With GGA-PBEsol, we obtain for hexagonal SrAuP (P63/mmc) a min. optical phonon freq. at Γ (imag. as negative) of 59.76 1/cm.
With r²SCAN, we obtain for rhombohedral ordered Rb0.8Li0.2I (R-3m) a min. optical phonon freq. at Γ (imag. as negative) of -93.99 1/cm, an average ε_∞ of 2.814, a polarization-averaged long-wavelength refractive index of 1.677 and an extraordinary minus ordinary refractive index of 0.003.
Calculations on LuTaS4 (C2/c) (+1% uniaxial strain along [001]) with PET-MAD-S 1.6 (machine-learned potential) yield a min. optical phonon freq. at Γ (imag. as negative) of 69.35 1/cm.
With r²SCAN, we obtain for tetragonal Al4Nb7Mo (I4/mmm) a min. optical phonon freq. at Γ (imag. as negative) of 65.17 1/cm.
Calculations on In5As4Sb (R3m) (at 1.5 GPa) with GFN1-xTB (tight binding) yield a min. optical phonon freq. at Γ (imag. as negative) of -27.53 1/cm.
Calculations on trigonal MgZn5O6 (P-3m1) (at 12 GPa) with r²SCAN yield a min. optical phonon freq. at Γ (imag. as negative) of 78.31 1/cm, an average ε_∞ of 4.271, a polarization-averaged long-wavelength refractive index of 2.067 and an extraordinary minus ordinary refractive index of -0.018.
With EAM (force field), we obtain for tetragonal Ta3Pd2 (I4/mmm) (+1% equibiaxial strain in (001)) a min. optical phonon freq. at Γ (imag. as negative) of 87.74 1/cm.
Calculations on Ba2AgAu4As3 (P-4m2) (on the lattice of Ba2AgAu4Sb3) with GGA-PBEsol yield a min. optical phonon freq. at Γ (imag. as negative) of -26.36 1/cm.
With r²SCAN, we obtain for rhombohedral Mg2Cu3As (R-3m) a min. optical phonon freq. at Γ (imag. as negative) of 87.59 1/cm.
With r²SCAN, we obtain for trigonal Co3Ag2Ni3 (P3m1) a min. optical phonon freq. at Γ (imag. as negative) of 34.99 1/cm.
With GGA-PBEsol, we obtain for MoPt2 (I4/mmm) a min. optical phonon freq. at Γ (imag. as negative) of 85.80 1/cm.
Calculations on trigonal Li2Nb2Se3Te (P3m1) with MACE-MPA-0 (machine-learned potential) yield a min. optical phonon freq. at Γ (imag. as negative) of 42.81 1/cm.
With PET-MAD-S 1.6 (machine-learned potential), we obtain for tetragonal CaInAlTe4 (P4/nbm) a min. optical phonon freq. at Γ (imag. as negative) of 45.10 1/cm, a mean κ_lat (T = 300 K) of 1.102 W/m-K, a phonon thermal conductivity perpendicular to the c-axis at 300 K of 0.827 W/m-K, a κ_ph ∥ c at 300 K of 1.653 W/m-K and an average κ_L at 300 K (isotopically pure) of 1.111 W/m-K.
With LDA, we obtain for kotulskite (palladium monotelluride) a min. optical phonon freq. at Γ (imag. as negative) of 76.14 1/cm.
Calculations on tetragonal Ta4RhAu3 (I4/mmm) with GGA-PBEsol yield a min. optical phonon freq. at Γ (imag. as negative) of 49.87 1/cm.
With r²SCAN, we obtain for orthorhombic TaNbTi (Imma) (fixed TaNbMn cell) a min. optical phonon freq. at Γ (imag. as negative) of 86.88 1/cm.
With r²SCAN, we obtain for Cd2AsCl (I-42d) a min. optical phonon freq. at Γ (imag. as negative) of 30.00 1/cm.
With SevenNet-0 (machine-learned potential), we obtain for monoclinic CdAlSiN3 (P21) (+3% equibiaxial strain in (100)) a min. optical phonon freq. at Γ (imag. as negative) of 100.1 1/cm.
With r²SCAN, we obtain for tetragonal Rh2CuGe (P4/mmm) a min. optical phonon freq. at Γ (imag. as negative) of 82.56 1/cm.
Calculations on monoclinic MgCd2PClI2 (Pm) with GGA-PBEsol yield a min. optical phonon freq. at Γ (imag. as negative) of 26.83 1/cm, an average ε_∞ of 5.016 and a polarization-averaged long-wavelength refractive index of 2.240.
Calculations on Al2PSb (P3m1) (+3% uniaxial strain along [11-20]) with GGA-PBEsol yield a min. optical phonon freq. at Γ (imag. as negative) of 62.54 1/cm, a mean κ_lat (T = 300 K) of 25.09 W/m-K, a phonon thermal conductivity perpendicular to the c-axis at 300 K of 28.53 W/m-K, a κ_ph ∥ c at 300 K of 18.21 W/m-K and an average κ_L at 300 K (isotopically pure) of 25.51 W/m-K.
With GGA-PBEsol, we obtain for orthorhombic ordered Si0.5Ge0.5 (Amm2) (fixed SiSn cell) a min. optical phonon freq. at Γ (imag. as negative) of 79.70 1/cm.
With PET-OMat-S (machine-learned potential), we obtain for CdSnAsSb (R3m) (+4.5% uniaxial strain along [0001]) a min. optical phonon freq. at Γ (imag. as negative) of 37.94 1/cm.
Calculations on Hf3Ni2Cu (P4/mmm) with GGA-PBEsol yield a min. optical phonon freq. at Γ (imag. as negative) of 57.56 1/cm.